First-principles data

formula, space group, system, method, result
Na₂FeBr₄, "Cmmm, No. 65", "Cl substituting for Br (5-fold site), dopant: Cl, 12.5%", M06-SX, calculated largest gap near EF 4.555 eV; calculated HOMO-LUMO energy gap ΔEHL 4.555 eV; total spin moment ms of the cell 8 μ_B; largest single-site spin moment (m_max) 3.700 μ_B
Ti₅O₉, "P-1, No. 2", "C substituting for O (site 8 of 9), 1 in every 18 substituted", r2SCAN, electronic DOS in a window of about ±0.4 eV centered on the Fermi energy 0.406 states/eV per atom; spin polarization near EF 44.82 %; total spin moment ms of the cell 1.99 μ_B; largest single-site spin moment (m_max) 0.254 μ_B